| compound | space group | case | functional | result |
|---|---|---|---|---|
| Ta4LaO12 | Im-3m, cubic | neutral hydrogen interstitial defect (H_i), cell size N_atoms = 34 | PBEsol | electronic density of states near the Fermi level (within about 0.4 eV) 0.378 states/eV per atom |
| LaZn2GaAl | - | (100) film, about 10 Å thick ({100} on the underlying tetragonal axes), with Pb for the outermost Al | PBEsol | mean nearest-neighbour distance 2.656 Å; vertical distance between the top and bottom atoms 9.299 Å; shortest interatomic distance between a substituted site and the remainder of the film 2.770 Å |